DFT results

A Cr interstitial defect in galena (lead monosulfide) (Fm3̄m, #225) was studied in hybrid DFT (HSE06), where its nearest-neighbour Cr–S distance, charge state +2 equals 2.42 Å and its nearest-neighbour Cr–S distance, charge state +1 equals 2.50 Å.